Benchmark for LiB (P63/mmc)

Bulk modulus
- calculated, r²SCAN+rVV10: 73 GPa
- calculated, r2SCAN: 72 GPa
- calculated, PBE: 71 GPa
- expt.: 48 GPa